Computed values

formula, theory, remark, "energy relative to an adatom on the pristine sheet, at its deepest site [eV]"
one F atom on free-standing 1H-MoS2 monolayer doped with one O on an upper-face S site, r2SCAN+rVV10, barely checked against measurements, -0.01
one S atom on freestanding h-BN monolayer with a 4-atom nanopore (one N and its 3 nearest neighbours missing), rev-vdW-DF2 on r2SCAN+rVV10 geometries, barely checked against measurements; bonds of the sheet break open, -4.82